Computed values

- ZnFe<sub>4</sub>W (space group F-43m): r2SCAN meta-GGA dip position in the reflection spectrum 630 nm, R at the reflectance dip 53 %